Simulation summary

rutile vanadium dioxide, uniaxial [100] strain of +2% | DFT (PBEsol) | electronic density of states near the Fermi level (within about 0.2 eV) 0.510 states/eV per atom | spin polarisation in the vicinity of the Fermi level 81.69 % | maximum atom-resolved spin moment 0.799 μB | strain energy per atom 1.811 meV atom⁻¹ | applied uniaxial stress (σ > 0 for tension) 3.134 GPa
MgMnPCl (R3m) | DFT (PBE) (remark: not the ground state) | electronic density of states near the Fermi level (within about 0.2 eV) 0.610 states/eV per atom | avg. Fermi velocity vF 2.058 10⁵ m/s | spin polarisation in the vicinity of the Fermi level -63.58 % | maximum atom-resolved spin moment 3.750 μB
cadmium antimonide (CdSb) (P4/mmm), same cell size and shape as InSb | r2SCAN meta-GGA | electronic density of states near the Fermi level (within about 0.2 eV) 0.478 states/eV per atom
Ag2CoSn (Fm-3m) | DFT (PBEsol) | electronic density of states near the Fermi level (within about 0.2 eV) 1.211 states/eV per atom | avg. Fermi velocity vF 2.498 10⁵ m/s | spin polarisation in the vicinity of the Fermi level -72.19 % | maximum atom-resolved spin moment 1.425 μB
Ba2CuHgO4 (P4/mmm), (001) plane strained biaxially by +1.5% | DFT-LDA | electronic density of states near the Fermi level (within about 0.2 eV) 0.091 states/eV per atom | strain energy per atom 4.394 meV atom⁻¹ | average of the two in-plane principal stresses (tension taken as positive) 2.697 GPa
MoReS4, sheet | DFT (PBEsol) | electronic density of states near the Fermi level (within about 0.2 eV) 0.504 states/eV per atom
AuGaSe2 (P-3m1) | DFT-LDA | electronic density of states near the Fermi level (within about 0.2 eV) 0.380 states/eV per atom | avg. Fermi velocity vF 5.775 10⁵ m/s
Ag2Pb (Fm-3m), same cell size and shape as Mg2Pb | r2SCAN meta-GGA | electronic density of states near the Fermi level (within about 0.2 eV) 0.422 states/eV per atom | avg. Fermi velocity vF 9.766 10⁵ m/s
RuSn2 (I4/mcm), at a pressure of 10 GPa | r2SCAN meta-GGA | electronic density of states near the Fermi level (within about 0.2 eV) 0.553 states/eV per atom
rock-salt TiC (Fm-3m), at 9 GPa | revTPSS | electronic density of states near the Fermi level (within about 0.2 eV) 0.144 states/eV per atom
Al4NbRu5 (P4/m) | optB86b-vdW | electronic density of states near the Fermi level (within about 0.2 eV) 0.558 states/eV per atom
Ag3CuNi2Sn2 (Pm), uniaxial [001] strain of -1% | DFT-LDA (remark: doubtful: the average over energy may be far from the value at the Fermi level itself, and can even change the other way) | electronic density of states near the Fermi level (within about 0.2 eV) 0.445 states/eV per atom